First-principles data

compound  case  functional  remark  C_Q (e²qQ/h) of ¹⁷O [MHz]  EFG asymmetry parameter η
InGaZnO4 (amorphous, quench rate = 3 K/ps)  O atom (neighbours Ga at 1.85 Å (which has 4 O), Ga at 1.90 Å (4 O), In at 2.08 Å (5 O); 2.53 Å from the defect) at an O vacancy holding one H (charge +1; as H on metal; the missing O was bonded to 1 In and 2 Ga; nearest metals Ga at 1.5 Å, Ga at 2.0 Å, In at 2.5 Å, In at 3.2 Å and Ga at 3.6 Å)  LAK on r²SCAN geometries  such values missed their lab check; a learned potential made the glass; includes a lasting rearrangement of the glass  5.87  0.81